DFT results

| Formula | Case | Theory | Remark | Activation barrier from the adsorbed reactant [eV] |
|---|---|---|---|---|
| (CH3)2NNH2* decomposition into N(CH3)2* and NH2* on the Rh(111) surface carrying 1.9 acac groups per nm² | 1.57 nm² cell, acac: acetylacetonate | RPBE//rev-vdW-DF2 | - | 0.55 |
| reaction NiCp(NO)* → Ni(NO)* + (Cp)* on Al/Ni-terminated NiAl(110) precovered with 22.4 Ni per nm² | surface cell area 0.94 nm² | rev-vdW-DF2 | this method missed its lab check on clean surfaces' barriers; the surface itself rearranges; the layer rearranges into a higher form than its reference, and a lower one may exist; an adsorbed state may be short-lived; only an estimate, as no saddle converged | 0.40 |
| reaction Ru(tmm)(CO)2* → Ru(tmm)(CO)* + CO* on Al/Ru-terminated RuAl(110) | tmm: trimethylenemethane | r2SCAN+rVV10//rev-vdW-DF2 | the same calculation in rev-vdW-DF2 missed its lab check; the slab's lower magnetic state isn't used | 0.29 |
| reaction Ir(EtCp)(cod)* → Ir(cyclo[C(CHCH3)CHCHCHCH])(cod)* + H* on Ir(211) precovered with 7.7 O per nm² | 1.82 nm² cell, cod: 1,5-cyclooctadiene | optB88-vdW//rev-vdW-DF2 | the same calculation in rev-vdW-DF2 missed its lab check on clean surfaces' barriers | 1.30 |